## FeMnZn2 (I4/mmm)
DFT (r2SCAN) results
bulk modulus B_0: 116 GPa

## MnMoO6Ta (P42nm)
r2SCAN+U results
bulk modulus B_0: 187 GPa

## PPt6Y2 (R-3m)
DFT (r2SCAN) results
bulk modulus B_0: 187 GPa

## Ba7Sr5 (C2/m)
DFT (r2SCAN) results
bulk modulus B_0: 9 GPa

## O7Rb2W2 (P21/c)
DFT (r2SCAN) results
bulk modulus B_0: 56 GPa

## Ba2Bi4PdPt (Amm2)
r2SCAN+rVV10 results
bulk modulus B_0: 57 GPa

## PtScZn (Cmcm)
DFT (r2SCAN) results
bulk modulus B_0: 133 GPa

## Fe2Zn3 (I4/mmm)
DFT (r2SCAN) results
bulk modulus B_0: 124 GPa

## P4V5 (I4/m)
DFT (r2SCAN) results
bulk modulus B_0: 126 GPa

## cubic perovskite CsF3Pb
DFT (r2SCAN) results
bulk modulus B_0: 46 GPa

## Au2SbTe (R-3m)
DFT (r2SCAN) results
bulk modulus B_0: 90 GPa

## HfRh4Zn2Sn (P4/mmm)
DFT (r2SCAN) results
bulk modulus B_0: 196 GPa

## C14H4S12 (P-1)
r2SCAN+rVV10 results
bulk modulus B_0: 15 GPa

## CoLaO4Sr (I4mm)
r2SCAN+U results
bulk modulus B_0: 162 GPa

## Pt4RhTa5 (P4/mmm)
DFT (r2SCAN) results
bulk modulus B_0: 265 GPa

## MgInF5 (C2/c)
DFT (r2SCAN) results
bulk modulus B_0: 94 GPa